First-principles data

According to HSE12s, the (001) surface of Pd2AsTe in P21/c (8.6 Å film) has a DOS near EF (about ±0.2 eV) of 0.320 states/eV per atom.

According to optB88-vdW, D024 TiPt3(0001) in P6_3/mmc (15.7 Å slab) has a DOS near EF (about ±0.2 eV) of 0.506 states/eV per atom.

At the HSE level, tetragonal SrScP in P4/nmm shows a DOS near EF (about ±0.2 eV) of 0.555 states/eV per atom.

At the HSE level, monoclinic YPd2Au8(100) in C2/m (14.4 Å slab) shows a DOS near EF (about ±0.2 eV) of 0.265 states/eV per atom.

At the r2SCAN+SOC level, tetragonal Hf8Si(100) in I4/mmm (18.6 Å slab) shows a DOS near EF (about ±0.2 eV) of 0.911 states/eV per atom.

According to r²SCAN, orthorhombic TaPt(110) in Cmcm (10.8 Å slab) has a DOS near EF (about ±0.2 eV) of 0.858 states/eV per atom.

According to HSE12s, tetragonal Y4Au3Zn in P4/mmm has a DOS near EF (about ±0.2 eV) of 0.496 states/eV per atom.

According to BEEF-vdW, AuCu2InSn4 in P-3m1 has a DOS near EF (about ±0.2 eV) of 0.437 states/eV per atom.